Simulation summary

## tetragonal P42/nmc Hf0.5Zr0.5O2 with Er substituting 6.25% of the cation sites and charge-compensating vacancies on 1.56% of the O sites, clamped to the polar phase's (111) plane at -2% biaxial strain, in its own lowest orientation, one quasi-random Hf15Zr15Er2O63 cell
r2SCAN+rVV10 results
remark: not checked against measurements; the tetragonal cell is distorted, and is tetragonal only on average
minimum pseudocubic lattice parameter: 5.078 angstrom
middle pseudocubic lattice parameter: 5.081 angstrom
longest pseudocubic lattice parameter: 5.193 angstrom

## InGaZnO4 in a low-density amorphous state at 5.24 g/cm³, In atom (bonded to 4 O at 2.00 to 2.14 Å), defect-free, quenched sample 7
LAK on r2SCAN geometries results
remark: such values missed their lab check, which had only other elements; a learned potential made the glass
¹¹⁵In NQCC (C_Q): 283 MHz

## borophosphosilicate glass (Si28B6P4O75, B:P:Si = 3:2:14), one CH4 molecule, at one cell's lowest site, centred 2.97 Å from the nearest atom of the undisturbed glass, closest contact H to O 2.52 Å, at rest
r2SCAN+rVV10 results
remark: the glass is a bond-switching model
13th highest harmonic vibrational wavenumber of the guest in the rigid glass: 150 1/cm
14th highest harmonic vibrational wavenumber of the guest in the rigid glass: 110 1/cm
15th highest harmonic vibrational wavenumber of the guest in the rigid glass: 80 1/cm

## monoclinic ZrO2 in P21/c, Te on O's site, in its lowest form at each charge
r²SCAN results
remark: not checked against measurements
lowest principal value of the force dipole tensor at defect charge q = +2, Fermi level at the top of the valence band (positive when it dilates the crystal): 19.5 eV
elastic dipole tensor, middle principal component, q = +2, EF at VBM, positive if the defect expands the lattice: 21.9 eV
maximum eigenvalue of the elastic dipole tensor Pij for q = +2 and EF = E_VBM (positive = expansive): 27.9 eV

## adsorbate-free W(110), C atom (in C5MoO5; bonded to O and Mo, and to 3 W of the surface; C-O 1.31 Å, C-Mo 2.17 Å, C-surface W 2.20 to 2.32 Å) of the adsorbed product of the step Mo(CO)6 → Mo(CO)5* + CO*, coverage 0.88 per nm²
r2SCAN+rVV10 results
remark: the product may have lower forms
height z (z = 0 at the top heavy atom of the adsorbate-free surface): 1.6 angstrom

## rhombohedral germanium telluride, Co in an interstitial position (Co_i), in the growth that favours it most, with chemical potentials relative to the elements of -0.57 eV for Co
r2SCAN+rVV10 with HSE06 band edges results
remark: a lower state may be missing; not checked against measurements
charge-state +2 formation energy (EF at the VB maximum): 1.73 eV
charge-state +1 formation energy (EF at the VB maximum): 1.50 eV
charge-state 0 formation energy (EF at the VB maximum): 1.96 eV
charge-state -1 formation energy (EF at the VB maximum): 2.31 eV
charge-state -3 formation energy (EF at the VB maximum): 3.84 eV
formation energy (EF = Eg/2): 1.86 eV

## neutral Lu atom interacting with a neutral Pt atom in vacuum, lowest electronic state found
scalar-relativistic r2SCAN results
HOMO energy at 1.6 Å: -3.40 eV
HOMO energy at 1.8 Å: -3.54 eV
HOMO energy at 2 Å: -3.75 eV

## 4H-SiC in P63mc, N on C's site next to a vacancy of C, in its lowest form at each charge
HSE results
remark: a charge isn't stable at this strain; not checked against measurements
ε(0/-1) − E_VBM at +2% biaxial (001) strain: 1.959 eV

## (20-25) twin boundary in WC-type WC
PBEsol+SOC + Landauer transport results
remark: the same calculation in r2SCAN missed its lab check on pure metals' clean boundaries; a lower structure may exist
areal resistance: 13.7 fΩ m²
mean electron reflection probability: 77.7 %
Landauer G/A: 0.05660 ×10¹⁵ S/m²

## alpha-quartz silica in #154, Ir substituting for Si (Ir_Si), charge +2, spin 1/2, about C2 symmetry, nucleus: O with 1 Si at 1.74 Å and 1 Ir at 1.80 Å, 1.8 Å from the atom with the most spin, mean of 2 alike
HSE results
Np↑ − Np↓ in the atom's PAW sphere: 0.101 electrons

## two-dimensional GeSe monolayer with the SnS-type lattice, at +1% biaxial strain, relaxed from a polar start
DFT-LDA results
remark: not checked against measurements
VB edge position relative to E_vac on the upper side: -4.595 eV
CBM energy referenced to the top-surface vacuum level: -3.667 eV

## Lu3Cu3Ga8 in #71, r2SCAN structure, axes a < b < c
LAK + Boltzmann transport with a constant mean free path results
remark: the same calculation in r2SCAN missed its lab check; the mean Hall coefficient's sign depends on the scattering that is assumed
ordinary Hall coefficient R0 at 295 K in a weak field parallel to a (negative for electron-like carriers): -2.08 ×10⁻¹⁰ m³/C
normal Hall coefficient at 295 K (low field along b, negative for n-type conduction): -3.61 ×10⁻¹⁰ m³/C
weak-field ordinary Hall constant at 295 K for a c-axis field (positive if hole-like): 2.27 ×10⁻¹⁰ m³/C
ordinary Hall effect (OHE) coefficient averaged over orientations at 295 K (weak field, negative for electrons): -1.14 ×10⁻¹⁰ m³/C

## amorphous indium zinc oxide with an atomic In:Zn ratio of 1:1, Zn atom (bonded to 3 O; to 4 O without the defect; 1.69 Å from the defect) at an O vacancy (charge 0; the missing O was bonded to 1 In and 3 Zn; nearest metals In at 1.7 Å, Zn at 1.7 Å, Zn at 1.7 Å, Zn at 2.6 Å and Zn at 3.3 Å)
HSE06 on r2SCAN geometries results
remark: such values missed their lab check; a learned potential made the glass
C_Q(⁶⁷Zn): -22.2 MHz

## dissociation of cyclo[C(CH2CH3)(SiH)CHCHCHCH]* into cyclo[C(CH2CH3)(Si)CHCHCHCH]* and H* on the Ni-terminated (100) slab of δ-Ni2Si (b < a < c)
harmonic transition-state theory on optB88-vdW//rev-vdW-DF2 results
remark: the same calculation in rev-vdW-DF2 missed its lab check on barriers
log10 of the rate constant of the forward reaction in s⁻¹ at 200 °C: 13.0
log10 of the rate constant of the forward reaction in s⁻¹ at 300 °C: 13.1
log10 of the rate constant of the forward reaction in s⁻¹ at 400 °C: 13.1
log10 kb (s⁻¹ per site, unit coverages) at 300 °C: 11.4

## ScAl in #221, Al interstitial (Al_i), Al-Al dumbbell on Al's site, oriented about ⟨-111⟩
r2SCAN + dilute-defect thermodynamics results
remark: not checked against measurements
apparent defect formation energy at 300 °C, stoichiometric composition: 3.33 eV
E_f^eff (300 °C, 0.2 at.% excess Al): 2.76 eV
E_f^eff (300 °C, 0.2 at.% excess Sc): 3.74 eV

## reaction Ir(EtCp)(CO)2* + H* → Ir(CO)2* + EtCpH* on Ir(111), EtCpH: 1-ethylcyclopentadiene
optB88-vdW//rev-vdW-DF2 results
remark: the same calculation in rev-vdW-DF2 missed its lab check; the saddle is only one stage's, and another may be higher; DFT didn't follow the whole path
Ea relative to separately adsorbed reactants: 1.50 eV

## gaseous (cyclopentadienyl)tris(dimethylamido)zirconium (ZrCp(NMe2)3), Zr atom (bonded to 3 N and 5 C), isolated molecule
HSE06 ΔSCF on r2SCAN+rVV10 geometries results
remark: its lab check passed, but lacked some of these elements; its calibration, in a metal, may not carry over; less sure for a transition metal in a compound
Zr 3d5/2 core-electron binding energy (CEBE) relative to vacuum after calibration to a single measured line: 185.40 eV

## reactant-complex minimum on the gas-phase potential energy surface for the oxidative addition Pt(CH3)2(CO) + NH3 → PtH(CH3)2(NH2)(CO), singlet
r2SCAN-D4//ωB97X-D3(BJ) results
remark: not checked against measurements
ΔH(298 K) relative to separated reactants: -109.1 kJ mol⁻¹

## monoclinic (P21/c) Hf0.5Zr0.5O2 with Ge on 6.25% of the cation sites, clamped to the polar phase's (001) plane at -3% biaxial strain, in its own lowest orientation, one quasi-random Hf15Zr15Ge2O64 cell
GGA-PBEsol results
remark: not checked against measurements
mean strain-clamped static permittivity, electronic plus ionic: 18.6
static permittivity normal to the film at fixed strain, with its long axis along the film's normal and its twofold axis in the film's plane: 15.9
average high-frequency dielectric constant ε∞: 5.15
lowest eigenvalue of the clamped static dielectric tensor: 15.6
middle principal static relative permittivity at fixed strain: 19.6
largest principal low-frequency dielectric constant, clamped (fixed strain): 20.6

## amorphous mixed oxide of indium, gallium and zinc in the atomic proportions 3:1:2, O atom (bonded to 2 In and 2 Zn; 2.59 Å from the defect) at interstitial H (charge -1; as a hydroxyl; nearest metals Zn at 2.3 Å, Zn at 2.5 Å, In at 2.8 Å, In at 2.8 Å and Zn at 2.9 Å)
r²SCAN results
remark: such values missed their lab check; a learned potential made the glass; it may ionize in a larger cell; metals trap two of the electrons, and in HSE06 such forms are almost never as stable as charge +1
¹⁷O quadrupole coupling C_Q (eQV_zz/h): 3.80 MHz
η (EFG): 0.52

## diamond-cubic germanium, Ni in an interstitial position (Ni_i), in the lowest form on its migration path
r²SCAN results
remark: this method missed its lab check
minimum principal component of the elastic dipole tensor for q = 0 (positive = expansive): 2.4 eV
middle principal value of the elastic dipole tensor Pij at q = 0 (positive = expands the crystal): 2.4 eV
elastic dipole tensor, max. principal value (q = 0, > 0 for expansion): 5.4 eV

## amorphous HfO2 with 6.7 OH per nm², surface Hf atom (bonded to 6 O, and to N of the adsorbate; 3.2 Å below the adsorbate-free surface's top heavy atom) beside intact adsorbed pyridine, coverage 0.84 per nm²
HSE06 ΔSCF on r2SCAN+rVV10 geometries results
remark: its lab check passed, but had no case like this; one small patch, and a learned potential made the glass; its calibration, in a metal, may not carry over; less sure for a transition metal in a compound
hafnium 4f7/2 ionisation energy referred to the adsorbate-free surface's vacuum level after calibration against a single measured line: 20.77 eV

## dissociation of adsorbed cyclo[CH(O)CHCHCHCHCH] into cyclo[CCHCH(O)CHCHCH]* and H* on Ru(0001)
r2SCAN+rVV10//rev-vdW-DF2 results
remark: the same calculation in rev-vdW-DF2 missed its lab check
intrinsic activation energy of the surface step, from the adsorbed reactant: 0.87 eV

## Al in Fm-3m, randomly placed interstitial O atoms, 5.8 per 100 lattice sites
GGA-PBEsol results
shortest O–O distance: 2.72 angstrom
d_min(O–Al): 1.86 angstrom
shortest Al–Al distance: 2.67 angstrom

## bare (100) face of MgO, surface Mg atom (bonded to 5 O, and to O of the adsorbate; 0.1 Å above the adsorbate-free surface's top heavy atom; one of 2 alike) beside reacted HCOOH (split into CHO2 (on Mg) and H (on O)), coverage 0.71 per nm²
HSE06 ΔSCF on r2SCAN+rVV10 geometries results
remark: other products may be lower
ΔEB(Mg 2p3/2) relative to the substrate line: 0.75 eV

## elementary step MoO(NH)Cl4* → MoO(HCl)NCl3* on β-Mo2N(001) with Mo/N termination
rev-vdW-DF2 results
remark: the barrier may be too low, as DFT didn't follow the whole path
dTS(N-H), breaking bond: 1.91 angstrom
transition-state Cl–H distance for the bond being formed: 1.34 angstrom
rigid-slab imaginary frequency at the first-order saddle point, given as a positive number: 69 1/cm
net Bader charge of the adsorbate at the transition state: -2.25 e
ΔE_ZPE‡ for the forward reaction: -0.12 eV

## an O vacancy in amorphous In-Ga-Zn oxide (In:Ga:Zn = 5:1:6), 162-atom sample no. 5
HISS + transition-state theory with r2SCAN prefactors results
remark: a learned potential made the glass; not checked against measurements
Ea of defect diffusion in charge state +2, 100–400 °C: 1.19 eV
common logarithm of the pre-exponential diffusion constant D₀ in cm² s⁻¹, charge state +2, 100 to 400 °C: -0.7

## the reaction CH3F* → CH3* + F* on Si-terminated NiSi2(111)
rev-vdW-DF2 results
remark: this method missed its lab check; a structure isn't fully relaxed
intrinsic activation energy of the surface step, from the adsorbed reactant: 0.64 eV
ETS − E(gas-phase reactant): 0.47 eV

## Nb7B6C3 in Cmmm, r2SCAN structure, axes a < c < b
r2SCAN+SOC + Boltzmann transport with a constant mean free path results
remark: the same calculation in r2SCAN missed its lab check; so anisotropic that a polycrystal's value can lie far from the mean
ordinary Hall coefficient R0 at 295 K in a weak field parallel to a (negative for electron-like carriers): -5.15 ×10⁻¹⁰ m³/C
normal Hall coefficient at 295 K (low field along b, negative for n-type conduction): -8.17 ×10⁻¹⁰ m³/C
weak-field ordinary Hall constant at 295 K for a c-axis field (positive if hole-like): -2.72 ×10⁻¹⁰ m³/C
ordinary Hall effect (OHE) coefficient averaged over orientations at 295 K (weak field, negative for electrons): -5.35 ×10⁻¹⁰ m³/C

## gaseous Mg(thd)2, thd: 2,2,6,6-tetramethyl-3,5-heptanedionato
PBE0-D3(BJ) results
permanent dipole moment: 0.00 D
energy of the highest-lying occupied molecular orbital: -6.61 eV
calculated frontier orbital energy gap: 5.38 eV
zero point energy: 1485.6 kJ mol⁻¹
S° at T = 298 K: 810 J/(mol K)
strongest IR band position (harmonic): 1633 1/cm

## defect complex of an oxygen vacancy and an added nitrogen atom near the a-HfO2/a-In3GaZn2O8 heterointerface, 2.9 Å into the amorphous In3GaZn2O8 from interface 1
r²SCAN results
remark: one site in one model; includes a wider rearrangement of the stack; a lower structure may be missing; its depth differs with its charge; not checked against measurements
binding energy of N relative to a free N atom (positive if bound), Fermi level at the VBM of amorphous In3GaZn2O8: 2.21 eV

## amorphous mixed oxide of indium, gallium and zinc in the atomic proportions 1:1:2, Zn atom (bonded to 4 O; 2.40 Å from the defect) at interstitial H (charge +1; as a hydroxyl; nearest metals Zn at 2.4 Å, Zn at 2.6 Å, Zn at 2.9 Å, In at 2.9 Å and In at 3.4 Å)
r²SCAN results
remark: not checked against measurements; a learned potential made the glass; without the cell's charged background, about 0.2 eV higher per unit of positive charge; with the core hole its sign may differ
initial-state Zn 1s core-level shift (CLS) from the mean Zn binding energy in the defect-free film: 0.22 eV
initial-state Zn 1s core-level shift (CLS) from the same atom's binding energy in the pristine structure: 0.32 eV